DFT results

At the ωB97M-V//r2SCAN+rVV10 level, BCl<sub>3</sub> on the clean bixbyite In<sub>2</sub>O<sub>3</sub>(111) surface (coverage 0.56 per nm², intact) (remark: not checked against measurements; at best metastable, as a reacted form is lower in r2SCAN+rVV10) shows an adsorption energy (negative if bound) of -2.67 eV. At the r2SCAN-D4/SMD//B3LYP-D4 level, neutral Zr–O bond hydrolysis in Zr(OH)<sub>2</sub>F–OZr(OH)<sub>3</sub> (ZrO<sub>2</sub> cluster model) in water (3 further explicit waters, in pure water, hydrolysis) (remark: this method missed its lab check; includes the metal's uptake of water; the metal may hold too few waters; forms with a further bridge, which can be much lower, were left out) shows a Gibbs energy of the reactant complex relative to the separated reactants (25 °C) of -84.5 kJ/mol, a Gibbs energy of the transition state relative to the separated reactants (Zr-O breaks, 25 °C) of -36.2 kJ/mol and a Gibbs energy of the product complex relative to the separated reactants (25 °C) of -56.8 kJ/mol. According to harmonic transition-state theory on r2SCAN+rVV10//rev-vdW-DF2, the carbon-depositing step CCCHCHCC* → CCHCHCC* + C* on the (111) face of molybdenum (remark: the same calculation in rev-vdW-DF2 missed its lab check on barriers) has a log10 of the forward rate constant in s⁻¹ (200 °C) of 0.6, a log10 of the forward rate constant in s⁻¹ (300 °C) of 2.8, a log10 of the forward rate constant in s⁻¹ (400 °C) of 4.4 and a log10 of the backward rate constant in s⁻¹ (300 °C, per site at unit coverages) of 8.4. At the HSE06 level, H interstitial near Si<sub>3</sub>N<sub>4</sub> on both polar faces of Al<sub>0.25</sub>Ga<sub>0.75</sub>N (5.4 Å into the amorphous Si3N4 from interface 2, the N face, (000-1), of Al0.25Ga0.75N against Si3N4, bonded to 1 N at charge +1, bonded to 1 Si at charge -1) (remark: one site in one model; not converged with the cell's size; this method missed its lab check; includes rebonding) shows a mass-weighted displacement ΔQ between the charge states (+1/-1) of 10.5 amu^½ Å.